Q: What does ωB97M-V//r2SCAN+rVV10 with a CCSD(T) cluster correction give for the reaction Si2H6(g) + Cl* → SiH3* + SiH3Cl(g) (exchange with a surface group; the two bonds swap partners) at a surface Si atom on Cl-covered Si(001)-2×1 (2.36 nm² cell) (remark: not checked against measurements; includes a rearrangement after desorption)?
A: The overall barrier (largest rise from any state to a later one, desorption included) is 2.51 eV.

Q: What does r2SCAN meta-GGA give for Al,Ce-codoped polar orthorhombic (Pca2_1) Hf$_{0.5}$Zr$_{0.5}$O$_2$ with Al on 12.5% and Ce on 6.25% of the cation sites and compensating vacancies on 3.12% of the O sites (stress-free, one quasi-random Hf13Zr13Al4Ce2O62 cell, single domain, axis 1 the long one and 3 along the polarization as counted from fluorite) (remark: not checked against measurements; the polar phase is strongly distorted)?
A: The elastic constant C44 is 59 GPa, the elastic constant C55 is 46 GPa and the elastic constant C66 is 80 GPa.

Task: estimate the RPBE//r2SCAN+rVV10 result for the reaction Zr* + 4 F* + SiCl4(g) → Zr vacancy + ZrF3Cl(g) + SiFCl3(g) at a top Zr atom (originally bonded to 6 F) on non-crystalline ZrF$_4$ (1.39 nm² cell) (remark: r2SCAN+rVV10 missed its lab check on which materials etch; one site of one small amorphous model).
Answer: overall reaction energy per atom removed 1.11 eV

Q: What does DD-RSH-CAM give for B on O's site in Dy2O3 (Ia-3) (remark: an unsure finite-size correction; the host's gap may be too wide; 4f levels left out)?
A: The transition level above valence band (+5/+4) is 3.25 eV and the transition level below conduction band (+5/+4) is 3.48 eV.

Task: estimate the r2SCAN+rVV10//rev-vdW-DF2 result for Mo((CH3)3CNH2)((CH3)3CN)(NH) adsorbed on Mo/N-terminated β-Mo2N(001) (remark: the same calculation in rev-vdW-DF2 missed its lab check).
Answer: formation energy (against Mo(s), CH4(g), NH3(g) and H2(g)) 3.50 eV

Q: What does RPBE//rev-vdW-DF2 give for B–N bond cleavage in adsorbed BN, leaving B* and N*, on NiSi$_2$(111) with Si termination (remark: not checked against measurements)?
A: The reaction energy (each species adsorbed separately) is 1.90 eV.

Task: estimate the HSE06 hybrid DFT result for niobium replacing indium ($\mathrm{Nb_{In}}$) in ZnInGaO$_4$ (R3m) (ordered model, charge +2) (remark: its small supercell probably lowers the symmetry).
Answer: distance from Nb to O (the nearest O) 1.96 Å, stretching force constant between Nb and O (the nearest O) 8.2 eV/Å², distance from Nb to O (the 2nd to 3rd nearest O) 1.97 Å, stretching force constant between Nb and O (the 2nd to 3rd nearest O) 7.7 eV/Å², distance from Nb to O (the 4th to 5th nearest O) 2.05 Å and stretching force constant between Nb and O (the 4th to 5th nearest O) 2.7 eV/Å²

Q: What does r2SCAN meta-GGA give for Mn migration by the vacancy mechanism in TaSi2 (P6222) (on Ta's site, paired with a vacancy of Ta) (remark: this method missed its lab check; an upper bound; a lower path may be missing)?
A: The activation energy of diffusion at a fixed vacancy concentration is 5.64 eV.

Q: What does HSE06 hybrid DFT give for interstitial hydrogen ($\mathrm{H_{i}}$) in zincblende CdS (with the pure elements as reservoirs) (remark: not checked against measurements)?
A: The formation energy with Fermi level in mid gap is 0.43 eV, the most stable charge with Fermi level in mid gap is 1 e and the formation energy with Fermi level at valence band top (charge +1) is -0.62 eV.

Q: What does PBEsol ΔSCF on r2SCAN+rVV10 geometries give for an Al atom (bonded to 2 C, and to O and Ru of the surface) of intact adsorbed AlHMe2 on Ru(0001), with a quarter layer of O in hcp hollows (2×2) (coverage 0.99 per nm²) (remark: its lab check passed, but had no case like this; partly dissociated, with a bond stretched by over 18%; its calibration, in a metal, may not carry over; at best metastable, as a reacted form is lower)?
A: The core-level Al 2p3/2 binding energy (from the Fermi level, calibrated to one measured line) is 72.55 eV.

Q: What does rev-vdW-DF2 on r2SCAN+rVV10 geometries give for the reaction Hf-O + HF → Hf-F + H-O of one molecule with one Hf-O bond in non-crystalline Hf$_2$Si$_2$O$_5$N$_2$ (lowest found in a search over such bonds) (remark: the same calculation in r2SCAN+rVV10 missed its lab check on reaction energies; a learned potential made the glass; the search is unsure in glasses with a metal; the attacked bond doesn't fully break)?
A: The reaction energy (from the free gas and the empty glass, negative if favourable) is -2.45 eV.

Q: What does B2GP-PLYP-D3(BJ)//ωB97X-D3(BJ) give for the gas-phase dissociative electron attachment e⁻ + HfPh(OMe)3 → Hf(OMe)3 + Ph⁻ (remark: not checked against measurements)?
A: The thermochemical threshold energy at 0 K is 2.90 eV.

Task: estimate the r2SCAN meta-GGA result for a Zn atom (bonded to 4 O; 3.92 Å from the defect) at an O vacancy (charge 0; the missing O was bonded to 1 In and 3 Zn; nearest metals Zn at 1.6 Å, Zn at 1.8 Å, In at 1.9 Å, Zn at 3.1 Å and Zn at 3.2 Å) in amorphous InZnO_x (In/Zn = 1/3) (remark: such values missed their lab check; a learned potential made the glass; it may ionize in a larger cell).
Answer: quadrupole coupling C_Q of ⁶⁷Zn 27.6 MHz and field-gradient asymmetry η 0.42

Q: What does DD-RSH-CAM give for interstitial Co in alpha-Ga2O3 (R-3c)?
A: The distance from the Co atom to its nearest neighbour, O (charge +4) is 1.85 Å, the distance from the Co atom to its nearest neighbour, O (charge +3) is 1.95 Å, the distance from the Co atom to its nearest neighbour, O (charge +2) is 2.03 Å and the distance from the Co atom to its nearest neighbour, O (charge +1) is 2.10 Å.

Task: estimate the rev-vdW-DF2 result for the band of the Si-H stretch of SiH3 bonded to O (3 modes per cell) at the reacting site after the step O-H* + SiH3(NiPr2) → O-SiH3* + HNiPr2 on α-cristobalite SiO2(101) with 4.9 single silanols per nm² (1.6 nm² cell) (remark: such values missed their lab check in r2SCAN+rVV10; the product may have lower forms).
Answer: harmonic wavenumber (intensity-weighted mean) 2161 cm-1

Q: What does ωB97M-V/SMD//B3LYP-D4 with no outer waters give for [Pt(C$_6$H$_5$N$_3$)(OH)(H$_2$O)$_2$]⁺(aq) (square planar, singlet, ligand bound by 1 ring N, protonated at ring N; ligand, in any protonation state: benzotriazole)?
A: The intrinsic atomic orbital charge on Pt is 0.87 e, the intrinsic atomic orbital charge on the benzotriazole ligand is 0.30 e, the mean intrinsic atomic orbital charge per water ligand is 0.20 e, the intrinsic atomic orbital charge on the hydroxide ligand is -0.57 e and the intrinsic atomic orbital charge on the most positive H is 0.450 e.

Q: What does TASK give for O interstitial near the amorphous HfO$_2$/amorphous InGaZn$_4$O$_7$ interface (1.9 Å into the amorphous HfO2 from interface 1, bonded to 2 Hf + 1 O at charge +2, bonded to 4 Hf at charge -2) (remark: one site in one model; the glass itself may hold the carrier; the same calculation in HSE06 missed its lab check)?
A: The transition level above valence band of amorphous InGaZn4O7 (+1/0) is 0.18 eV and the transition level above valence band of amorphous InGaZn4O7 (0/-2) is 0.85 eV.

Task: estimate the ωB97M-V/SMD//B3LYP-D4 result for the fourth transition state in the aqueous cleavage of the Si-N bond of Si(NH2)2-NH in the ring Si(NH2)2NH(SiH2NH) (a cluster model of silicon nitride) by water (helped by H3PO4) (3 further explicit waters, etchant at 1 mol/L, associative path; at this point: Si-O forms and H transfer).
Answer: Si-N Wiberg bond order (bond to the leaving group) 0.46, intrinsic atomic orbital charge on the central Si 1.73 e, intrinsic atomic orbital charge on the leaving N -0.94 e and Si-O Wiberg bond order (forming bond) 0.16

Q: What does B2GP-PLYP-D3(BJ)//ωB97X-D3(BJ) give for the gas-phase dissociative ionization e⁻ + ZnMe(GeH3) → Zn(GeH3)⁺ + CH3 + 2 e⁻ (remark: not checked against measurements)?
A: The thermochemical threshold energy at 0 K is 9.71 eV.

Task: estimate the ωB97X-D3(BJ) result for gaseous GeF4(py)⁻ (doublet, anion of: tetrafluoro(pyridine)germanium).
Answer: shortest Ge-F distance (center to ligand) 1.755 Å, longest Ge-F distance (center to ligand) 1.793 Å, Ge-N distance 1.885 Å, smallest F-Ge-F angle 89 degrees, largest F-Ge-F angle 176 degrees and smallest F-Ge-N angle 92 degrees

Q: What does ωB97M-V/SMD//B3LYP-D4 give for the second transition state in the aqueous cleavage of the Si-N bond of Si(OH)3-NH2 (a cluster model of silicon nitride) by acetic acid (3 further explicit waters, etchant at 1 mol/L, associative path; at this point: Si-N breaks)?
A: The Si-N Wiberg bond order (bond to the leaving group) is 0.17, the intrinsic atomic orbital charge on the central Si is 1.89 e and the intrinsic atomic orbital charge on the leaving N is -0.83 e.

Q: What does r2SCAN meta-GGA give for a titanium vacancy paired with fluorine replacing oxygen ($\mathrm{V_{Ti}}$–$\mathrm{F_{O}}$) in anatase TiO$_2$ (I4$_1$/amd) (charge -3, atom: F with 2 Ti at 1.96 to 1.97 Å, part of the defect)?
A: The Bader charge of F (ground state) is -0.73 e.

Q: What does LDA on r2SCAN+rVV10 geometries give for an isolated slab with 3 metal-atom layers built from bulk P42/nmc ZrO$_2$ in the (101) orientation (indexed on a 3.6 × 3.6 × 5.2 Å cell, with 4 H2O taken up on each face per 45 Å² cell) (remark: the same calculation in r2SCAN+rVV10 missed its lab check)?
A: The surface energy (mean of both faces, relative to the crystal and free H2O at 0 K) is -0.7 J/m2 and the energy change from the bare film (per H2O taken up, negative if favorable) is -1.463 eV.

Q: What does HSE06 hybrid DFT give for CrB-type HfAl (remark: not checked against measurements)?
A: The ballistic conductance per area (across the (001) plane) is 0.427 ×10¹⁵ S/m², the ballistic conductance per area (across the (100) plane) is 0.822 ×10¹⁵ S/m², the ballistic conductance per area (across the (010) plane) is 0.392 ×10¹⁵ S/m², the ballistic conductance per area (across the (110) plane) is 0.803 ×10¹⁵ S/m², the ballistic conductance per area (across the (101) plane) is 0.736 ×10¹⁵ S/m² and the ballistic conductance per area (across the (011) plane) is 0.422 ×10¹⁵ S/m².